DFT results

amorphous indium gallium zinc oxide with an atomic ratio of In:Ga:Zn = 1:3:2, O atom (bonded to 1 In, 1 Ga and 2 Zn; 3.68 Å from the defect) at an O vacancy holding two H (charge +2; as one H on metal and a hydroxyl; the missing O was bonded to 2 Ga and 1 Zn; nearest metals Ga at 1.7 Å, Zn at 1.9 Å, Ga at 2.5 Å, Ga at 3.1 Å and In at 3.5 Å) | HSE06 on r2SCAN geometries (remark: such values missed their lab check; a learned potential made the glass) | quadrupole coupling C_Q of ¹⁷O: -2.18 MHz
amorphous indium gallium zinc oxide with an atomic ratio of In:Ga:Zn = 1:1:2, O atom (bonded to 2 Ga and 2 Zn at 1.87 to 2.03 Å), undefected host, quenched structure no. 1 | r2SCAN with semicore states (remark: such values missed their lab check; a learned potential made the glass) | quadrupole coupling C_Q of ¹⁷O: 3.38 MHz
indium zinc oxide (amorphous, 1 In per 1 Zn), O atom (bonded to 4 Zn; 3.76 Å from the defect) at interstitial H (charge -1; as a hydroxyl; nearest metals Zn at 2.5 Å, In at 2.6 Å, In at 2.7 Å, Zn at 2.8 Å and In at 2.8 Å) | r²SCAN (remark: such values missed their lab check; a learned potential made the glass; it may ionize in a larger cell; metals trap two of the electrons, and in HSE06 such forms are almost never as stable as charge +1; includes a lasting rearrangement of the glass) | quadrupole coupling C_Q of ¹⁷O: -0.77 MHz | field-gradient asymmetry η: 0.69
amorphous In-Ga-Zn oxide (In:Ga:Zn = 2:1:1), O atom (bonded to 3 In and 1 Ga; 3.46 Å from the defect) at interstitial H (charge -1; as a hydroxyl; nearest metals Ga at 2.5 Å, Ga at 2.6 Å, In at 2.7 Å, In at 2.7 Å and In at 2.8 Å) | r²SCAN (remark: such values missed their lab check; a learned potential made the glass; metals trap two of the electrons, and in HSE06 such forms are almost never as stable as charge +1; includes a lasting rearrangement of the glass) | quadrupole coupling C_Q of ¹⁷O: 2.99 MHz | field-gradient asymmetry η: 0.30
InGaZnO$_{4}$ (amorphous), O atom (bonded to 4 Zn; 3.21 Å from the defect) at an O vacancy (charge +2; the missing O was bonded to 2 Ga and 1 Zn; nearest metals Ga at 1.6 Å, Zn at 1.9 Å, Zn at 2.5 Å, Ga at 2.8 Å and Zn at 3.1 Å) | LAK on r2SCAN geometries (remark: such values missed their lab check; a learned potential made the glass; includes a lasting rearrangement of the glass) | quadrupole coupling C_Q of ¹⁷O: -1.58 MHz
amorphous indium gallium zinc oxide with an atomic ratio of In:Ga:Zn = 5:1:6, O atom (bonded to 2 In and 1 Zn; to 2 In and 2 Zn without the defect; 1.79 Å from the defect) at an O vacancy (charge +2; the missing O was bonded to 2 In and 2 Zn; nearest metals In at 2.5 Å, Zn at 2.6 Å, Zn at 2.6 Å, Zn at 2.6 Å and In at 2.7 Å) | LAK on r2SCAN geometries (remark: such values missed their lab check; a learned potential made the glass) | quadrupole coupling C_Q of ¹⁷O: 3.11 MHz
amorphous indium gallium zinc oxide with an atomic ratio of In:Ga:Zn = 1:2:1, O atom (bonded to 1 In and 2 Ga; 3.93 Å from the defect) at an O vacancy holding one H (charge +1; as H on metal; the missing O was bonded to 1 Ga and 3 Zn; nearest metals Zn at 1.7 Å, Zn at 1.9 Å, Zn at 2.1 Å, Ga at 2.7 Å and In at 3.5 Å) | LAK on r2SCAN geometries (remark: such values missed their lab check; a learned potential made the glass) | quadrupole coupling C_Q of ¹⁷O: 4.33 MHz
amorphous Ga-Zn oxide (Ga:Zn = 2:1), O atom (bonded to 1 Ga and 2 Zn; 3.43 Å from the defect) at an O vacancy (charge +2; the missing O was bonded to 3 Ga; nearest metals Ga at 2.0 Å, Ga at 2.2 Å, Ga at 2.4 Å, Zn at 3.1 Å and Ga at 3.1 Å) | r²SCAN (remark: such values missed their lab check; a learned potential made the glass; the sign means little, as η is near 1) | quadrupole coupling C_Q of ¹⁷O: -3.48 MHz | field-gradient asymmetry η: 0.96
amorphous indium gallium zinc oxide with an atomic ratio of In:Ga:Zn = 3:1:2, O atom (bonded to 1 In, 1 Ga and 1 Zn at 1.80 to 2.05 Å), undefected host, quenched structure no. 5 | HSE06 on r2SCAN geometries (remark: such values missed their lab check; a learned potential made the glass) | quadrupole coupling C_Q of ¹⁷O: 5.62 MHz
amorphous In-Zn oxide (In:Zn = 2:1), O atom (bonded to 2 In and 2 Zn; 2.62 Å from the defect) at interstitial H (charge -1; as H on metal; nearest metals In at 1.9 Å, In at 1.9 Å, In at 3.0 Å, In at 3.1 Å and In at 3.4 Å) | HSE06 on r2SCAN geometries (remark: such values missed their lab check; a learned potential made the glass; the structure isn't a minimum in HSE06; usually not the lowest form at this charge) | quadrupole coupling C_Q of ¹⁷O: -2.87 MHz
Ga$_{2}$O$_{3}$ (amorphous), O atom (bonded to 3 Ga at 1.88 to 2.02 Å), undefected host, quenched structure no. 1 | HSE06 on r2SCAN geometries (remark: such values missed their lab check; a learned potential made the glass) | quadrupole coupling C_Q of ¹⁷O: 4.73 MHz
indium gallium oxide (amorphous, 1 In per 1 Ga), O atom (bonded to 2 In and 1 Ga at 1.88 to 2.32 Å), undefected host, quenched structure no. 1 | HSE06 on r2SCAN geometries (remark: such values missed their lab check; a learned potential made the glass) | quadrupole coupling C_Q of ¹⁷O: 4.87 MHz